Si(100)-(2×1), with one H on each dimer atom, after replacing 5.1 H per nm² by Cl, reaction H(surface) + HCl(g) → Cl(surface) + H2(g), 1.18 nm² cell
functional: rev-vdW-DF2//r²SCAN+rVV10
remark: r2SCAN+rVV10 missed its lab check on metals
coverage-averaged reaction energy, 0 → this coverage: -0.82 eV
interval-averaged reaction energy (coverage from 3.4/nm² to the current coverage): -0.79 eV

HF-dosed hydroxylated m-HfO2(001), 7.6 bridging OH/nm² before dosing and 7.6 HF/nm² adsorbed, reaction HF(g) → HF(surface, split or whole), 1.05 nm² surface cell
functional: HSE06//r²SCAN+rVV10
remark: not checked against measurements; a rebuilt layer, which a real surface needn't reach
coverage-averaged reaction energy, 0 → this coverage: -1.18 eV
interval-averaged reaction energy (coverage from 5.7/nm² to the current coverage): -0.90 eV